Computed values

We ran OFR2 on Ba₃SnO₅ (barium tin oxide) [P4̄3m, cubic] and found that its mean atomic volume is 20 Å³/atom.

We ran PET-OMat-S (machine-learned potential) on Zn₄TeSSe₂ [Pm, monoclinic] (62% unlike-species pairs, Pm ordering) and found that its mean atomic volume is 24 Å³/atom.

We ran DFT-PBEsol on La₄ZnAg₂In intermetallic [R3̄m, rhombohedral] and found that its mean atomic volume is 27 Å³/atom.

We ran DFT (r2SCAN) on HfNi₇ intermetallic [P6̄m2, hexagonal] (remark: doubtful) and found that its mean atomic volume is 12 Å³/atom.

When SrNiCuSi (strontium nickel copper silicide) [P6₃mc, hexagonal] (under uniaxial strain of -0.8% in the [112̄0] direction) is calculated with MACE-MPA-0 (machine-learned potential), the mean atomic volume is 19 Å³/atom.

When SnPb₄S₂Te₃ [I4mm, tetragonal] is calculated with PET-OMat-S (machine-learned potential), the mean atomic volume is 32 Å³/atom.

When Ta3V3In2 [I4mm] is calculated with SOGGA, the mean atomic volume is 17 Å³/atom.

When PbSn₅Se₆ (lead tin selenide) [C2/m, monoclinic] is calculated with DFT-PBEsol, the mean atomic volume is 27 Å³/atom.